ordered ZnS0.2Se0.6Te0.2 in Imm2, ε_biax = -1.5% in the (001) plane; LDA; energy relative to the unstrained cell: 2.410 meV/atom; mean in-plane stress, positive in tension: -1.160 GPa